{"compound": "hcp elemental silver", "method": "SevenNet-l3i5 (machine-learned potential)", "E − E_fcc [meV atom⁻¹]": 5.29}
{"compound": "hexagonal close-packed platinum", "method": "rSCAN", "remark": "doubtful: it includes the strain energy of another functional's geometry", "E − E_fcc [meV atom⁻¹]": 68.49}